{"compound": "AuAgIn4", "space_group": "P4/mmm", "method": "PET-OMAD-S (machine-learned potential)", "E_f [eV atom⁻¹]": -0.1}
{"compound": "Mg2TiCu", "space_group": "I4/mmm", "method": "PET-OMat-S (machine-learned potential)", "E_f [eV atom⁻¹]": 0.0}
{"compound": "ReO3-type CaHfF6", "method": "PBEsol", "remark": "doubtful: two programs disagree under PBEsol", "E_f [eV atom⁻¹]": -3.9}
{"compound": "TaNbNi", "space_group": "Ima2", "method": "MACE-MPA-0 (machine-learned potential)", "E_f [eV atom⁻¹]": -0.2}
{"compound": "Be2Zn2TeS3", "space_group": "Pm", "method": "PBEsol", "E_f [eV atom⁻¹]": -0.8}
{"compound": "TlPS3", "space_group": "Immm", "method": "r2SCAN+SOC", "E_f [eV atom⁻¹]": -0.4}
{"compound": "magnesium sesquicarbide", "space_group": "Pnnm", "method": "r2SCAN", "E_f [eV atom⁻¹]": 0.0, "experiment": "formation enthalpy = 79.5 kJ/mol (298 K)"}
{"compound": "Sr2CuAgF8", "space_group": "Fmmm", "method": "SOGGA", "remark": "doubtful: it includes the strain energy of another functional's geometry", "E_f [eV atom⁻¹]": -2.5}
{"compound": "Mo4ZnInC2", "space_group": "P-6m2", "method": "optB88-vdW", "remark": "doubtful: it includes the strain energy of another functional's geometry", "E_f [eV atom⁻¹]": 0.0}
{"compound": "HfSiC2", "space_group": "Pmn21", "method": "r2SCAN", "remark": "doubtful", "E_f [eV atom⁻¹]": -0.3}
{"compound": "antiperovskite Er3InC", "space_group": "Pm-3m", "method": "PBEsol", "remark": "not the ground state", "E_f [eV atom⁻¹]": -0.5}
{"compound": "Na2H2I3Br", "space_group": "Fmm2", "method": "BLYP", "remark": "doubtful: it includes the strain energy of another functional's geometry", "E_f [eV atom⁻¹]": -0.7}
{"compound": "ZrNbVN3", "space_group": "P-3m1", "method": "MS-PBEl", "E_f [eV atom⁻¹]": -1.1}
{"compound": "Ti2Nb2CN3", "space_group": "Imm2", "method": "PBEsol", "E_f [eV atom⁻¹]": -1.4}
{"compound": "Mg2Ti2Zr", "space_group": "I4/mmm", "method": "PET-OMAD-S (machine-learned potential)", "remark": "doubtful: it relaxed to a cell whose proportions differ from the given one's by over 8%", "E_f [eV atom⁻¹]": 0.1}
{"compound": "Co4Ti3Fe", "space_group": "Im-3m", "method": "r2SCAN", "E_f [eV atom⁻¹]": -0.3}
{"compound": "KAlSe2", "space_group": "R-3m", "method": "BEEF-vdW", "E_f [eV atom⁻¹]": -1.0}
{"compound": "MnCo4Pd", "space_group": "P2/m", "method": "N12", "E_f [eV atom⁻¹]": 0.1}
{"compound": "InAl5As6", "space_group": "C222", "method": "LDA", "E_f [eV atom⁻¹]": -0.4}
{"compound": "Cu2HgIn2Se3S2", "space_group": "Cm", "method": "PBEsol", "E_f [eV atom⁻¹]": -0.4}
{"compound": "VRuRhPt", "space_group": "Pmmm", "method": "HSE06", "E_f [eV atom⁻¹]": -0.5}
{"compound": "Cd5Mn3Se4Te4", "space_group": "R3m", "method": "r2SCAN", "remark": "not the ground state", "E_f [eV atom⁻¹]": -0.7}
{"compound": "Ca2GeSi", "space_group": "Amm2", "method": "PET-MAD-S 1.6 (machine-learned potential)", "E_f [eV atom⁻¹]": -0.7}
{"compound": "Ga6PNSb4", "space_group": "C222", "method": "r2SCAN", "E_f [eV atom⁻¹]": -0.1}
{"compound": "In3BP2As2", "space_group": "Amm2", "method": "r2SCAN", "E_f [eV atom⁻¹]": -0.1}
{"compound": "TaPd2", "space_group": "Cmcm", "method": "HSE06", "remark": "doubtful", "E_f [eV atom⁻¹]": -0.6}
{"compound": "RhCu2In", "space_group": "P4/mmm", "method": "HSE06", "E_f [eV atom⁻¹]": -0.3}
{"compound": "AuIn2SnBi", "space_group": "P3m1", "method": "OFR2", "E_f [eV atom⁻¹]": -0.1}
{"compound": "AgAlSiSe4", "space_group": "I-4", "method": "PBEsol+D3(BJ)", "remark": "doubtful: it includes the strain energy of another functional's geometry", "E_f [eV atom⁻¹]": -0.4}
{"compound": "aluminum monotelluride", "space_group": "Fm-3m", "method": "PET-OMat-S (machine-learned potential)", "remark": "doubtful: it includes the strain energy of another functional's geometry", "E_f [eV atom⁻¹]": -0.2}
{"compound": "AlPbP", "space_group": "P3m1", "method": "WC", "remark": "doubtful: it includes the strain energy of another functional's geometry", "E_f [eV atom⁻¹]": -0.2}
{"compound": "Mg3Zn3S2Se2Te2", "space_group": "P1", "method": "PBEsol", "E_f [eV atom⁻¹]": -0.8}